DFT results

[rev-vdW-DF2] HCOO(ads) on Cu(111), lateral cell area: 0.9 nm²: work function (7.8 per nm²) = 4.74 eV, mean Bader charge per adsorbate (7.8 per nm²) = -0.58 e, work function (8.9 per nm²) = 5.80 eV, mean Bader charge per adsorbate (8.9 per nm²) = -0.57 e, work function (10.0 per nm²) = 6.47 eV, mean Bader charge per adsorbate (10.0 per nm²) = -0.57 e
[r²SCAN+rVV10] bare Ru(0001), inhibitor layer of 1-hexene (bound by BuCHCH2 → C6H11* + ½ H2), 1.57 nm² cell, 0.6 molecules per nm²: work function = 4.50 eV
[r2SCAN] molybdenum in Im3̄m, unsupported (110) film with a thickness of 2.9 nm, made, slab of 13 atomic layers, ordered H adlayer (7.1 atoms/nm²) on the top surface (remark: this method missed its lab check on elements' work functions): work function (mean of the top and bottom faces) = 4.56 eV
[r2SCAN] IrAl in Pm-3m, free-standing 1.95 nm thick (100) film, 13 atomic layers, both faces Al-terminated (remark: this method missed its lab check on elements' work functions; the relaxation wasn't fully converged; magnetic here, unlike the bulk, perhaps spuriously): work function = 4.23 eV
[RPBE on rescaled r²SCAN geometries] Al in Fm-3m, free-standing 1 nm diameter [110] nanowire, 14 atoms per repeat (remark: this method missed its lab check on elements' work functions): work function = 3.92 eV
[rev-vdW-DF2] N(CH₃)₂-covered Si-terminated (101̄1) surface of hexagonal MoSi₂, lateral cell area: 1.07 nm² (remark: the surface itself rearranges): work function (6.6 per nm²) = 3.21 eV, mean Bader charge per adsorbate (6.6 per nm²) = -0.77 e
[rev-vdW-DF2] layer of N,N'-dimethylacetamidinate adsorbed on Co(0001), 1.33 nm² cell, Me-amd: N,N'-dimethylacetamidinate (remark: a forced packing, past saturation): work function (4.5 per nm²) = 2.29 eV, mean Bader charge per adsorbate (4.5 per nm²) = -0.57 e
[r²SCAN+rVV10] tungsten (110) surface, bare before adsorption, with 7.1 × 10¹⁴ H atoms/cm² adsorbed, A = 0.85 nm² per surface cell (remark: this method missed its lab check on level shifts): work function = 4.71 eV, change in work function from the unmodified surface = -0.22 eV
[rev-vdW-DF2] atomic H overlayer on Si-terminated TiSi₂(111), Strukturbericht type C54, lateral cell area: 1.36 nm² (remark: the surface itself rearranges; lies above a mixture of thinner and denser layers in rev-vdW-DF2): work function (6.6 per nm²) = 4.66 eV, mean Bader charge per adsorbate (6.6 per nm²) = -0.62 e, work function (8.8 per nm²) = 4.54 eV, mean Bader charge per adsorbate (8.8 per nm²) = -0.61 e, work function (11.0 per nm²) = 4.42 eV, mean Bader charge per adsorbate (11.0 per nm²) = -0.60 e
[r2SCAN] NiAl in Pm-3m, free-standing 0.72 nm thick (100) film, 5 atomic layers, both faces Al-terminated, with 6.1 O atoms/nm² adsorbed in an ordered layer on the top face (remark: this method missed its lab check on elements' work functions): work function (mean of the top and bottom faces) = 4.70 eV
[r²SCAN+rVV10] pseudomorphic titanium on a bare WC (0001) surface terminated by tungsten, 2-monolayer film: work function = 4.22 eV, shortest distance from the first layer to substrate W = 2.80 Å, magnitude of the top layer's Hirshfeld spin moment per atom = 1.17 μB, top layer's d-band centre relative to the Fermi level = 1.28 eV
[rev-vdW-DF2] single Fe adatom on a free-standing pristine 1H-NbS₂ monolayer, as-landed position, N_sheet = 48 with PBC: work function (on the atom's side) = 5.85 eV
[rev-vdW-DF2] an adlayer of NH on Si-terminated ZrSi2(021) (axes c < a < b), 0.92 nm² cell (remark: the surface itself rearranges; may be far too high, as forms that rebuild the surface were set aside): work function (15.3 per nm²) = 4.49 eV, mean Bader charge per adsorbate (15.3 per nm²) = -1.40 e, work function (16.4 per nm²) = 3.94 eV, mean Bader charge per adsorbate (16.4 per nm²) = -1.41 e
[rev-vdW-DF2] an adlayer of C2H5 on Rh(111), 1.01 nm² cell: work function (4.0 per nm²) = 4.44 eV, mean Bader charge per adsorbate (4.0 per nm²) = -0.12 e, work function (5.0 per nm²) = 4.33 eV, mean Bader charge per adsorbate (5.0 per nm²) = -0.13 e, work function (6.0 per nm²) = 4.03 eV, mean Bader charge per adsorbate (6.0 per nm²) = -0.15 e
[r2SCAN] iridium in Fm3̄m, unsupported (111) film with a thickness of 4 nm, made, 18-layer slab (remark: this method missed its lab check on elements' work functions): work function = 5.55 eV
[rev-vdW-DF2] an adlayer of atomic Cl on Al/Rh-terminated RhAl(110), 1.01 nm² cell (remark: the surface itself rearranges): work function (9.9 per nm²) = 5.42 eV, mean Bader charge per adsorbate (9.9 per nm²) = -0.68 e
[rev-vdW-DF2] H adlayer on the Al-terminated Al₃Ti(110) surface, lateral cell area: 1.4 nm²: work function (0.7 per nm²) = 4.27 eV, mean Bader charge per adsorbate (0.7 per nm²) = -0.88 e, work function (4.3 per nm²) = 4.23 eV, mean Bader charge per adsorbate (4.3 per nm²) = -0.79 e, work function (6.4 per nm²) = 4.23 eV, mean Bader charge per adsorbate (6.4 per nm²) = -0.79 e
[r²SCAN+rVV10] pseudomorphic Fe on fcc Co(111), 2 monolayers: work function = 5.25 eV, shortest distance from the first layer to substrate Co = 2.50 Å, Bader charge per atom of the first layer = 0.08 e, magnitude of the top layer's Hirshfeld spin moment per atom = 2.81 μB, top layer's d-band centre relative to the Fermi level = -1.10 eV
[rev-vdW-DF2] Al adatom layer on Al-terminated RuAl(100), lateral cell area: 1.07 nm² (remark: lies above a mixture of thinner and denser layers in rev-vdW-DF2): work function (3.7 per nm²) = 4.21 eV, mean Bader charge per adsorbate (3.7 per nm²) = -0.07 e, work function (5.6 per nm²) = 4.22 eV, mean Bader charge per adsorbate (5.6 per nm²) = -0.06 e, work function (7.4 per nm²) = 4.17 eV, mean Bader charge per adsorbate (7.4 per nm²) = -0.03 e
[r²SCAN+rVV10] pseudomorphic Ti on a MoS₂ monolayer, 3-monolayer film: work function = 3.96 eV, shortest distance from the first layer to substrate S = 2.38 Å, Bader charge per atom of the first layer = 0.74 e, magnitude of the top layer's Hirshfeld spin moment per atom = 1.14 μB, top layer's d-band centre relative to the Fermi level = 1.04 eV
[PBEsol on rescaled r²SCAN geometries] niobium phosphide in I4₁md, unsupported (100) film with a thickness of 0.67 nm, made, 4-layer slab (remark: this method missed its lab check on elements' work functions): work function = 4.70 eV
[rev-vdW-DF2] adlayer of MeCp on Si-terminated HfSi(210) (axes b < c < a), lateral cell area: 1.07 nm²: work function (0.9 per nm²) = 4.03 eV, mean Bader charge per adsorbate (0.9 per nm²) = -0.53 e, work function (1.9 per nm²) = 3.86 eV, mean Bader charge per adsorbate (1.9 per nm²) = -0.55 e, work function (2.8 per nm²) = 3.69 eV, mean Bader charge per adsorbate (2.8 per nm²) = -0.57 e
[r²SCAN+rVV10] pseudomorphic Ru on monolayer h-BN, 1 monolayer: work function = 5.55 eV, shortest distance from the first layer to substrate N = 3.47 Å, Bader charge per atom of the first layer = 0.00 e, magnitude of the top layer's Hirshfeld spin moment per atom = 1.41 μB, top layer's d-band centre relative to the Fermi level = -1.45 eV
[rev-vdW-DF2] an adlayer of CO on Al-terminated θ-CuAl2(001), 1.46 nm² cell (remark: the surface itself rearranges): work function (5.5 per nm²) = 4.87 eV, mean Bader charge per adsorbate (5.5 per nm²) = -2.51 e, work function (17.1 per nm²) = 5.55 eV, mean Bader charge per adsorbate (17.1 per nm²) = -1.47 e